[HISS] zinc-blende GaP in F-43m, Pd on Ga's site, net spin 1 μB at charge -2 and 0 μB at charge -3 (remark: such barriers missed their lab check, and real ones can be far lower): classical capture barrier from the configuration-coordinate curves (electron capture at charge -2) = 0.00 eV, Marcus capture barrier (electron capture at charge -2) = 0.00 eV
[HSE06] ordered Hf₀.₅Zr₀.₅O₂ in Pc, strontium substitutional on hafnium complexed with a tantalum substitutional on hafnium (Sr_Hf–Ta_Hf), polar orthorhombic phase, Hf and Zr in alternate (001) planes, charge -2, spin 1/2, about C1 symmetry, nucleus: Ta with 7 O at 2.02 to 2.33 Å, part of the defect and with the most spin: net spin on the atom (in its Voronoi cell) = 0.689 electrons, net s spin on the atom (in its PAW sphere) = 0.083 electrons, net p spin on the atom (in its PAW sphere) = 0.001 electrons, net d spin on the atom (in its PAW sphere) = 0.684 electrons, net f spin on the atom (in its PAW sphere) = 0.001 electrons
[ωB97M-V//ωB97X-D3(BJ)] gaseous CoCp(C2Me2)(CO), name: (2-butyne)(carbonyl)(cyclopentadienyl)cobalt: Co 3d share of the extra electron's orbital in the rearranged anion = 88 %, C 2p share of the extra electron's orbital in the rearranged anion = 8 %, root-mean-square radius of the extra electron's orbital in the rearranged anion = 1.1 Å
[r²SCAN+rVV10] P21/c Hf₀.₅Zr₀.₅O₂ co-doped with 6.25% Al on the cation sublattice and 3.12% F on the anion sublattice, fully relaxed, single Hf₁₅Zr₁₅Al₂O₆₂F₂ SQS (remark: not checked against measurements): mean optical permittivity = 4.57
[r²SCAN] Ga vacancy (V_Ga) near the heterojunction of pseudomorphic Al₀.₂₅Ga₀.₇₅N with GaN(0001), 4.2 Å inside GaN from its N-polar (0001̄) interface with Al₀.₂₅Ga₀.₇₅N (interface 2), bonded to 4 N (remark: one site in one model; a metastable level in HSE06; the defect moves or rebonds away from this site; includes a wider rearrangement of the stack; the same calculation in HSE06 missed its lab check): transition level above valence band of GaN (+3/+2) = 0.35 eV
[r²SCAN] amorphous oxide with a metal composition of In:Ga:Zn = 3:1:1, In atom (bonded to 5 O; 2.68 Å from the defect) at interstitial H (charge -1; as a hydroxyl; nearest metals In at 2.7 Å, In at 2.7 Å, In at 2.7 Å, In at 2.8 Å and Ga at 3.1 Å) (remark: such values missed their lab check, which had only other elements; a learned potential made the glass; metals trap two of the electrons, and in HSE06 such forms are almost never as stable as charge +1; includes a lasting rearrangement of the glass): quadrupole coupling C_Q of ¹¹⁵In = 264 MHz, field-gradient asymmetry η = 0.41
[HSE06] oxygen vacancy (V_O) close to the interface between amorphous HfO₂ and amorphous Al₂O₃, 0.9 Å deep in the a-Al₂O₃ layer measured from interface 1, bonded to 2 Al and 1 Hf (remark: one site in one model; shallow levels aren't counted; a lower structure may be missing): stable charge with the Fermi level at the VBM of amorphous HfO2 = 2 e, stable charge with the Fermi level at the CBM of amorphous HfO2 = 0.00 e
[LAK on r²SCAN geometries] Al-doped CdTe (F-43m, 9.0×10²⁰ cm⁻³, 6.25% of Cd sites substituted), regular array of uncharged dopant atoms, r2SCAN+rVV10-optimized cell of the undoped host, spin-orbit effects omitted (remark: not checked against measurements): shift of the valence band edge on doping (aligned at the host's cores) = -0.109 eV, spectral weight kept by the valence band edge = 94 %, share of the valence band edge on Al = 0.2 %, shift of the conduction band edge on doping (aligned at the host's cores) = -0.136 eV, spectral weight kept by the conduction band edge = 97 %, share of the conduction band edge on Al = 3.7 %
[HSE06] alpha-Ge, substitutional bismuth impurity complexed with a substitutional phosphorus impurity (Bi_Ge–P_Ge), at the measured lattice, charge +1, spin 1/2, about Cs symmetry, nucleus: Bi with 3 Ge at 2.70 Å and 1 P at 2.76 Å, part of the defect, 2.76 Å from the atom with the most spin (remark: this charge is never the stable one; the isotropic part lacks core polarization): isotropic ²⁰⁹Bi hyperfine coupling a = 7417 MHz, axial ²⁰⁹Bi hyperfine coupling b (A∥ = a + 2b) = 99.4 MHz
[RPBE//rev-vdW-DF2] RhCl(PF₃)₂* → Rh(PF₃)₂* + Cl* on Rh(211) already carrying 7.3 × 10¹⁴ CO/cm², A = 1.78 nm²: energy of the transition state relative to the gas-phase reactant = -0.21 eV
[r²SCAN+rVV10] 1L MgCl₂ on 1L SnS₂ with parallel alignment and AbC-AbC stacking order, sites labeled bottom to top, uppercase for anions and lowercase for cations, strained to the same lattice parameter (remark: not checked against measurements): valence band maximum relative to the vacuum above (at 0.28 of the way from Γ to M) = -6.996 eV, share of the valence band maximum on layer 1 from the bottom = 100 %, share of the valence band maximum on layer 2 from the bottom = 0.00 %, conduction band minimum relative to the vacuum above (at M) = -5.044 eV, share of the conduction band minimum on layer 1 from the bottom = 99 %, share of the conduction band minimum on layer 2 from the bottom = 1 %
[r²SCAN+rVV10] polar o-phase (Pca21) Hf₀.₅Zr₀.₅O₂ (001) layer between two grounded Si-terminated CoSi₂ (001) contacts, 8 cation planes thick, ordered alloy, fluorite-type CoSi2 strained to fit the film, abrupt single-domain model, polarization counted from cubic fluorite, with 1/2 O added and 1/2 H added for each outermost cation at its top interface, polarized away from the top interface, planes counted from the interface that the polarization points away from (remark: not checked against measurements; the electrode is strained by up to 5.1%; an electrode reconstructed): density of states at the Fermi level in cation plane 7 = 0.0068 per eV per cation, density of states at the Fermi level in cation plane 8 = 0.19 per eV per cation
[HSE06] silicon vacancy close to the interface between a SiO₂ overlayer and 4H-SiC(11̄00), in 4H-SiC, 5.5 Å from interface 1, site coordinated by 4 C (remark: one site in one model; the defect moves or rebonds away from this site; this method missed its lab check): vertical level above valence band of 4H-SiC (charge +1 to 0) = 2.59 eV, relaxation energy after the vertical transition (charge +1 to 0) = 0.53 eV, vertical level above valence band of 4H-SiC (charge 0 to +1) = 1.52 eV, relaxation energy after the vertical transition (charge 0 to +1) = 0.54 eV, mass-weighted displacement ΔQ between the charge states (+1/0) = 1.7 amu^½ Å
[LDA on rescaled PBEsol geometries] cubic W in Im3̄m, [010]-oriented step edge on the (100) face, vicinal model: unreconstructed (301), single-height steps, terrace width = 4.7 Å (remark: such dipoles came out smaller than the few measured ones): step dipole moment per period (positive if it lowers the work function) = 0.021 D
[DD-PBE0 on HSE06 geometries] bixbyite In₂O₃ in Ia3̄, aluminum substitutional on indium complexed with a molybdenum substitutional on indium (Al_In–Mo_In), charge +2, spin 1/2, on the In site with 6 O at a mean 2.18 Å and the In site with 6 O at a mean 2.19 Å, about C1 symmetry, nucleus: In with 6 O at 2.15 to 2.42 Å, 3.43 Å from the atom with the most spin: quadrupole coupling eQVzz/h of ¹¹⁵In = 217 MHz, net spin on the atom (in its Voronoi cell) = 0.002 electrons
[r²SCAN+rVV10//rev-vdW-DF2] decomposition step of surface-bound cyclic C(CHCH₂)CHCHCHCH to cyclic C(CHCH)CHCHCHCH plus adsorbed H on Al/Ru-terminated RuAl(110) (remark: not checked against measurements; the slab's lower magnetic state isn't used): reaction energy (each species adsorbed separately) = -0.25 eV